tetragonal Fe4Ni2GaPb [P-4m2, No. 115]
functional: DFT (r2SCAN)
electronic DOS in a window of about ±0.2 eV centered on the Fermi energy: 0.513 states/eV per atom
spin polarisation of the electronic states near the Fermi level: -26.89 %
largest single-site spin moment (m_max): 2.855 μ_B

tetragonal Zn3FeS4 [I-42m, No. 121]
functional: MACE-MPA-0 (machine-learned potential)
formation energy per atom: -0.6 eV per atom